compound  space group  functional  r2SCAN band gap without spin-orbit coupling [eV]  experiment
C22H20N4O6  P-1  r²SCAN  2.53  -
N2S3O  Cc  r²SCAN  2.33  -
C11H8O4  P-1  r²SCAN  2.48  -
Rb2CeSnSe4  P2/m  r²SCAN  0.25  -
K3MgIn3Cl8  R-3m  r²SCAN  3.49  -
Cs2PbCe2Se6  C2/m  r²SCAN  0.94  -
MgCdSi2P4  I-4  r²SCAN  1.72  -
NaAt·2H2O  P-1  r²SCAN  3.55  -
C3H4F3NO  P21/c  r²SCAN  5.50  -
C12H16N2O5  P-1  r²SCAN  3.19  -
Tl2BrF3  C2/m  r²SCAN  1.96  -
Ag2BiCl5  C2/c  r²SCAN  2.42  -
Cr2TiO8  C2/c  r²SCAN  2.59  -
Na2Li2SeS  P4mm  r²SCAN  3.44  -
NaMgInBr6  P-31c  r²SCAN  3.23  -
LiBePO4  I-4  r²SCAN  7.43  -
CsTlAg2Cl4  I222  r²SCAN  2.48  -
MgTiO3  P-1  r²SCAN  3.97  MgTiO3 (R-3): band gap = 3.7 eV (298 K)
antimony oxysulfide (Sb2OS2)  C2/m  r²SCAN  1.49  -
LiTl2PaTe4  P2/m  r²SCAN  0.46  -
Cs3GaP2  P21/c  r²SCAN  1.46  -
C13H13Cl2NO  P21  r²SCAN  3.87  -
Na2NbPN4  I-4  r²SCAN  2.78  -
Hf2ON2  P21/c  r²SCAN  2.58  -
Ag3PSe4  I-42m  r²SCAN  0.66  -
K3LiMg2Cl8  P-3m1  r²SCAN  5.69  -
Tl2AgBr2Cl  Cmc21  r²SCAN  2.80  -
BTe  R-3m  r²SCAN  1.58  -
Rb3TlW2S8  P-3m1  r²SCAN  1.95  -
CsRb2IrH6  Fm-3m  r²SCAN  3.78  -
HgBeS2  Pmn21  r²SCAN  1.40  -
TlGaMo2O8  P-3m1  r²SCAN  4.40  -